Formula & Case & Theory & Remark & Result \\
\hline
one Ir adatom on free-standing monolayer h-BN with a Stone-Wales defect & at the top of the penetration barrier & r²SCAN+rVV10 & the atom heals the defect & height above the sheet's mid-plane 1.69 Å; Bader charge of Ir -0.32 e; Hirshfeld moment of Ir 0.60 μB; net spin moment 1 μB; shortest Ir-B distance 2.03 Å; shortest Ir-N distance 2.12 Å \\
one Ir atom on suspended single-layer 1H-MoS$_{2}$ with one O substituting for S on the upper side & deposited from above, final relaxed position & r²SCAN+rVV10 & this method missed its lab check & height above the sheet's mid-plane 2.69 Å \\